DFT results

Q: What does PBEsol ΔSCF on r2SCAN+rVV10 geometries give for a surface Ni atom (bonded to H and 4 Si, and to Si of the adsorbate; 0.1 Å below the adsorbate-free surface's top heavy atom) beside reacted SiH2 (split into SiH (on Ni and Si) and H (on Ni)) on bare NiSi(010), in the setting Pnma, whose b is the shortest axis (coverage 0.89 per nm²) (remark: its lab check passed, but had no case like this; the thin slab distorts; the surface is metastable, as it has a lower form; its calibration, in a metal, may not carry over; other products may be lower)?
A: The Fermi-referenced Ni 2p3/2 XPS binding energy calibrated to a single measured peak is 853.00 eV.